First-principles data

At the PBE+D3(BJ) level, WSSe [P3m1] (+1.6% biaxial strain in the (0001) plane) shows a harmonic average of the effective mass of holes over crystal directions of 0.737 mₑ, a strain-induced change in total energy of 7.337 meV atom⁻¹ and an average in-plane stress (σxx + σyy)/2 (tensile > 0) of 4.036 GPa.
At the DFT (LDA) level, paraelectric CsH2PO4 (remark: doubtful) shows a harmonic average of the effective mass of holes over crystal directions of 5.138 mₑ.
According to DFT-PBE, monoclinic WTiO5 [Pm] (at 7.5 GPa) has a harmonic average of the effective mass of holes over crystal directions of 1.843 mₑ.
At the DFT-PBE level, hexagonal AlInO3 [P6_3/mmc] (at 1.5 GPa) shows a harmonic average of the effective mass of holes over crystal directions of 1.462 mₑ.
According to GLLB-SC, GeSiO4 [Cmmm] (at 8 GPa) has a harmonic average of the effective mass of holes over crystal directions of 1.361 mₑ.
According to PBE+U, orthorhombic TiHfPb2O6 [Pmm2] ((001) in-plane biaxial strain of -1.6%) (remark: doubtful) has a harmonic average of the effective mass of holes over crystal directions of 0.546 mₑ.
At the DFT-PBE level, CsCl-type CsAu [Pm-3m] (+2.4% uniaxial strain along [001]) shows a harmonic average of the effective mass of holes over crystal directions of 0.238 mₑ, a strain-induced change in total energy of 1.194 meV atom⁻¹ and a σ_uniaxial (tensile > 0) of 0.385 GPa.
According to r2SCAN+rVV10, monoclinic In6Se5S [Cm] has a harmonic average of the effective mass of holes over crystal directions of 0.203 mₑ.
At the PW91 level, an isolated sheet of SnSe (strained +1% along both in-plane axes) shows a harmonic average of the effective mass of holes over crystal directions of 0.174 mₑ, a strain-induced change in total energy of 1.104 meV atom⁻¹ and a mean normal membrane stress (tension positive) of 0.470 N/m.
According to DFT-PBEsol, orthorhombic GeTeO4 [Cmmm] (at 15 GPa) (remark: doubtful: the gap is so narrow that the bands may be inverted) has a harmonic average of the effective mass of holes over crystal directions of 0.571 mₑ.
At the GFN1-xTB (tight binding) level, monoclinic Mo3WS4Se4 [Pm] ((001) in-plane biaxial strain of +2%) (remark: doubtful: it relaxed to a cell whose proportions differ from the given one's by over 8%) shows a harmonic average of the effective mass of holes over crystal directions of 0.927 mₑ, a strain-induced change in total energy of 8.204 meV atom⁻¹ and an average in-plane stress (σxx + σyy)/2 (tensile > 0) of 3.400 GPa.
At the DFT-PBE level, β-tridymite SiO2 [P63/mmc] (+1.6% biaxial strain in the (10-10) plane) (remark: doubtful) shows a harmonic average of the effective mass of holes over crystal directions of 1.481 mₑ.
At the DFT-PBE level, Y2HfTiO7 [Cm] (-3% biaxial strain in the (010) plane, other dimensions held) shows a harmonic average of the effective mass of holes over crystal directions of 1.499 mₑ, a strain-induced change in total energy of 27.07 meV atom⁻¹ and an average in-plane stress (σxx + σyy)/2 (tensile > 0) of -9.513 GPa.
According to DFT-PBE, monoclinic Ge2SiN4 [Cc] (remark: doubtful) has a harmonic average of the effective mass of holes over crystal directions of 1.337 mₑ.
At the mBJ level, rhombohedral AlGaIn2O6 [R3] (uniaxially strained by -1% along [0001]) shows a harmonic average of the effective mass of holes over crystal directions of 2.157 mₑ.
At the DFT (LDA) level, tetragonal ZrSrO2Te [P4/mmm] (remark: doubtful) shows a harmonic average of the effective mass of holes over crystal directions of 1.723 mₑ.
At the r2SCAN+rVV10 level, orthorhombic NbBiPb2O6 [Amm2] shows a harmonic average of the effective mass of holes over crystal directions of 0.630 mₑ.
At the DFT (LDA) level, triclinic SnGeS3Se [P1] ((001) in-plane biaxial strain of +3%) (remark: doubtful) shows a harmonic average of the effective mass of holes over crystal directions of 0.707 mₑ.
According to DFT-PBE, tetragonal WO3 [P4/nmm] (+3% shear, axes [001] and [110]) (remark: doubtful) has a harmonic average of the effective mass of holes over crystal directions of 1.682 mₑ.
At the PBE+D3(BJ) level, NaCl-type AgCl ((111) in-plane biaxial strain of +2.4%) (remark: doubtful) shows a harmonic average of the effective mass of holes over crystal directions of 0.674 mₑ.
According to DFT (r2SCAN), trigonal Zr2Hf2S3Se5 [P3m1] ((0001) in-plane biaxial strain of +1%) has a harmonic average of the effective mass of holes over crystal directions of 0.292 mₑ.
At the DFT-PBEsol level, orthorhombic MoW2O9 [Cmmm] ((001) plane strained biaxially by -2.25%, remaining dimensions unchanged) (remark: doubtful: the gap is so narrow that the bands may be inverted) shows a harmonic average of the effective mass of holes over crystal directions of 1.835 mₑ.
At the DFT-PBEsol level, rhombohedral CdZnC2O6 [R-3] shows a harmonic average of the effective mass of holes over crystal directions of 1.698 mₑ.
At the GFN1-xTB (tight binding) level, monoclinic Si5GeN8 [Pm] ((001) in-plane biaxial strain of -1.5%) shows a harmonic average of the effective mass of holes over crystal directions of 1.901 mₑ, a strain-induced change in total energy of 5.306 meV atom⁻¹ and an average in-plane stress (σxx + σyy)/2 (tensile > 0) of -4.957 GPa.
At the MS2 level, MgAg2SiSe4 [I-4] (on the lattice of MgAg2SiS4) (remark: doubtful) shows a harmonic average of the effective mass of holes over crystal directions of 0.647 mₑ.
At the PBE+D3(BJ) level, monoclinic W4SeS7 [Cm] ((100) plane strained biaxially by -3.6%, remaining dimensions unchanged) shows a harmonic average of the effective mass of holes over crystal directions of 0.804 mₑ, a strain-induced change in total energy of 47.00 meV atom⁻¹ and an average in-plane stress (σxx + σyy)/2 (tensile > 0) of -12.49 GPa.
At the PBE+D3(BJ) level, monoclinic Mo2W2S5Se3 [Cm] (+6.75% shear, axes [001] and [010]) shows a harmonic average of the effective mass of holes over crystal directions of 0.756 mₑ, a strain-induced change in total energy of 22.51 meV atom⁻¹ and a σ_shear of 5.790 GPa.
At the DFT (LDA) level, monoclinic W4S3Se5 [Pm] (+1.2% shear, axes [010] and [001]) shows a harmonic average of the effective mass of holes over crystal directions of 0.777 mₑ, a strain-induced change in total energy of 0.176 meV atom⁻¹ and a σ_shear of 0.252 GPa.
According to DFT (r2SCAN), Ca2HfZrO6 [Fm-3m] (at 3 GPa) (remark: doubtful) has a harmonic average of the effective mass of holes over crystal directions of 1.263 mₑ.
According to DFT-PBEsol, triclinic H2TeO3 [P1] (at 5 GPa) (remark: doubtful) has a harmonic average of the effective mass of holes over crystal directions of 1.807 mₑ.
At the DFT-PBEsol level, orthorhombic TaAlO4 [Cmmm] shows a harmonic average of the effective mass of holes over crystal directions of 1.640 mₑ.
At the DFT-PBEsol level, rhombohedral Sn2Si3C5 [R3m] ((10-10) in-plane biaxial strain of +3%) shows a harmonic average of the effective mass of holes over crystal directions of 0.442 mₑ, a strain-induced change in total energy of 27.53 meV atom⁻¹ and an average in-plane stress (σxx + σyy)/2 (tensile > 0) of 11.30 GPa.